Simulation summary

At the r2SCAN+rVV10 level, the reaction MoCl5 → MoCl4* + Cl* on amorphous SiO2 with 4.1×10¹⁴ OH/cm² (1.45 nm² of surface per supercell) (remark: one patch of a glass that a learned potential made; the slab has a lower form) shows a length of the new Cl-Si bond in the product of 2.05 Å.
At the r2SCAN+rVV10 level, the reaction SiH2Cl* → SiH2* + Cl* (decomposition of an adsorbed fragment; the group's Cl moves to a surface Si atom that is three or more bonds from its site, and its Si atom bonds to a surface Si atom that is two bonds from its site) at the two atoms of one dimer (Si-SiH2Cl and Ge-Cl) on otherwise clean silicon (001)-(2×1) surface (slab model with a 2.36 nm² lateral cell) (remark: a state with two lone dangling bonds may have a lower, spin-polarized form) shows a length of the new Cl-Si bond in the product of 2.08 Å and a length of the new Si-Si bond in the product of 2.41 Å.